Sc4NiSi8 (space group Pmm2, orthorhombic) by r2SCAN (remark: metallic, and in good metals electrons carry most of the heat) => bulk-to-shear modulus ratio 1.28, longitudinal sound velocity 7.44 km/s, transverse elastic wave velocity vt 4.60 km/s, average sound speed v_avg 5.08 km/s, TD 597 K, minimum lattice contribution to the thermal conductivity 1.4 W/(m K)
C6H6CdN10O2S (space group P-1, triclinic) by r2SCAN+rVV10 => nearest-neighbour bond length d(C–H) 1.08 Å, distance between nearest nitrogen atoms 1.15 Å, nearest-neighbour bond length d(C–N) 1.31 Å, nearest-neighbour bond length d(O–S) 1.42 Å, nearest-neighbour bond length d(Cd–N) 2.31 Å
CaLa2Au8 (space group C2/m, monoclinic) by r2SCAN => spectral extent of optical hyperbolicity 0.00 eV, mean imaginary part of the interband dielectric function from 800 to 2500 nm 43
SrLa2Ga4 (space group Immm, orthorhombic) by r2SCAN => bulk modulus K 50 GPa
C24H32Br2N4O6 (space group P-1, triclinic) by r2SCAN+rVV10 => bulk-to-shear modulus ratio 2.09, longitudinal sound velocity 3.54 km/s, transverse elastic wave velocity vt 1.91 km/s, average sound speed v_avg 2.14 km/s, TD 304 K, minimum lattice contribution to the thermal conductivity 0.94 W/(m K)
La2MgIr4P3 (space group P-4m2, tetragonal) by r2SCAN => volume-normalised absorption cross-section of a small spherical particle in water over 400–700 nm 11 μm²/μm³, volume-normalised absorption cross-section of a small spherical particle in water over 700–1350 nm 5.5 μm²/μm³
Ba2LaFeO6 (space group Fm-3m, cubic) by r2SCAN + SOC => magnetic anisotropy energy density -0.037 MJ/m³, magneto-crystalline anisotropy energy E_MCA -0.034 meV per magnetic atom
Fe3Ir (space group Immm) by r2SCAN => absolute value of the spin moment μS at the Fe site (SOC included) 3.00 μB, absolute value of the spin moment μS at the Ir site (SOC included) 0.80 μB, total spin magnetization with SOC 9.44 μB per formula unit
ZnIn4 (space group I4/mmm, tetragonal) by r2SCAN => principal EFG component Vzz at the Zn site -0.68 ×10²¹ V/m², zinc electric field gradient (EFG) asymmetry parameter 0.00, Zn quadrupolar coupling magnitude 2.00 MHz, highest ν_NQR(Zn) 0.599 MHz
CsRbCoCl4 (space group P2_1/m, monoclinic) by HSE06 => calculated smallest direct band-gap energy Eg,dir 4.70 eV
Zn3InSb3 (space group R-3, rhombohedral) by r2SCAN+rVV10 => position of the reflectivity dip 700 nm, reflectivity at the dip wavelength 45 %
LiGdMnO3 (space group Cmcm) by r2SCAN+U => E above hull 299 meV atom⁻¹, crystal density 6.17 g/cc
MgZr2In2 (space group P4/mbm) by r2SCAN => colour parameter L* 74, a* value 3, b* coordinate in CIELAB colour space -1, metric chroma C*ab 3
ScTi2V (space group P4/mmm, tetragonal) by r2SCAN => unscreened free-electron (Drude) plasma energy 2.91 eV, unscreened plasma energy (minimum over polarisation directions) 2.83 eV, ħω of the lowest plasmon 8.35 eV, total solar absorptance of an opaque surface 47 %, T_vis of a 10 nm film 23 %, spectral extent of optical hyperbolicity 0.00 eV
Li3MnPdO6 (space group C2, monoclinic) by r2SCAN => formation enthalpy -1.6 eV per atom
K2Li2PuO4 (space group C2/m, monoclinic) by r2SCAN+U => 3p-projected electron count per K site in the occupied bands 5.9, occupied K 3p band centre relative to the VBM -13.80 eV, 6d-projected electron count per Pu site in the occupied bands 1.5, occupied Pu 6d band centre relative to the VBM -3.21 eV, 5f-projected electron count per Pu site in the occupied bands 4.9, occupied Pu 5f band centre relative to the VBM -1.05 eV
Ti6Pd5Cu (space group Immm, orthorhombic) by r2SCAN => Ti 3d projected DOS at the Fermi level (states/eV per Ti atom) 1.14, Pd 4d projected DOS at the Fermi level (states/eV per Pd atom) 0.27, Cu 3d projected DOS at the Fermi level (states/eV per Cu atom) 0.18
LaRh2Bi (space group Pnma) by r2SCAN => volume 22 Å³/atom
NaCdInBr6 (space group P312) by HSE06 => calculated VBM–CBM gap 3.5 eV
La2Rh2GeSi (space group P4mm, tetragonal) by r2SCAN => density of states at the Fermi level 0.45 per eV per atom
RbTl2MoCl8 (space group P2/m, monoclinic) by HSE06 => calculated VBM–CBM gap 0.6 eV
Ti4TaZn5 (space group P4/mmm, tetragonal) by r2SCAN => worst-axis ρ0λ 30.4 ×10⁻¹⁶ Ω m²
AgNb3O8 (space group Ibam, orthorhombic) by r2SCAN => bulk modulus K 195 GPa
ThOsH6 (space group R-3m) by r2SCAN => nearest-neighbour bond length d(Os–H) 1.68 Å, nearest-neighbour bond length d(Th–H) 2.50 Å